## InSbPAs (Pmm2)
GGA-PBEsol results
calculated density: 6.363 g/cm³
⟨d_NN⟩: 2.721 Å
a-axis lattice constant: 3.981 Å
length of lattice vector b: 5.551 Å
unit-cell parameter c: 4.045 Å
average Sb-site bond length (4 nearest neighbors): 2.741 Å

## BaPbZr2O6 (P4/mmm)
GGA-PBE results
calculated density: 6.922 g/cm³
⟨d_NN⟩: 2.275 Å
a-axis lattice constant: 4.213 Å
unit-cell parameter c: 8.420 Å
average Pb-site bond length (12 nearest neighbors): 2.972 Å

## TiNi4Si3 (R3)
GGA-PBE results
calculated density: 6.288 g/cm³
⟨d_NN⟩: 2.388 Å
a-axis lattice constant: 6.189 Å
unit-cell parameter c: 8.762 Å
average Ti-site bond length (7 nearest neighbors): 2.572 Å

## ScB3N4 (Imm2)
PBE+D3(BJ) results
calculated density: 2.663 g/cm³
⟨d_NN⟩: 1.522 Å
a-axis lattice constant: 2.659 Å
length of lattice vector b: 12.34 Å
unit-cell parameter c: 5.068 Å
average Sc-site bond length (3 nearest neighbors): 1.838 Å